An O atom (bonded to 1 Ga and 2 Zn; 2.90 Å from the defect) at an O vacancy holding one H (charge +1; as H on metal; the missing O was bonded to 1 In and 3 Zn; nearest metals Zn at 1.8 Å, Zn at 2.0 Å, In at 2.2 Å, Zn at 2.6 Å and Ga at 3.3 Å) in amorphous InGaZnO4 was studied in HSE06 on r2SCAN geometries (remark: such values missed their lab check; a learned potential made the glass), where its ¹⁷O quadrupolar coupling constant C_Q equals 5.78 MHz.